DFT results

low-density a-InGaZnO₄ model with ρ = 5.53 g·cm⁻³, O atom (bonded to 3 In; to 3 In and 1 Ga without the defect; 2.94 Å from the defect) at an O vacancy (charge +2; the missing O was bonded to 2 In and 1 Ga; nearest metals In at 2.5 Å, Ga at 3.0 Å, In at 3.0 Å, Zn at 3.1 Å and In at 3.3 Å); LAK on r2SCAN geometries (remark: such values missed their lab check; a learned potential made the glass); quadrupole coupling C_Q of ¹⁷O -3.73 MHz